compound; case; functional; remark; result
an O vacancy near the interface of amorphous HfO2 on amorphous Al2O3; 5.5 Å into the amorphous HfO2 from interface 1; DFT-r2SCAN; "one site in one model; the glass itself may hold the carrier; a lower structure may be missing; the same calculation in HSE06 missed its lab check"; ε(+2/0) − E_VBM, a-HfO2 3.57 eV
interstitial H near the interface of amorphous HfO2 on amorphous SiO2; 0.1 Å into the amorphous HfO2 from interface 1, bonded to 1 O at charge +1, bonded to 1 Si at charge -1; HISS; "one site in one model; includes a wider rearrangement of the stack; not converged with the cell's size; the same calculation in HSE06 missed its lab check"; ε(+1/-1) − E_VBM, a-HfO2 4.14 eV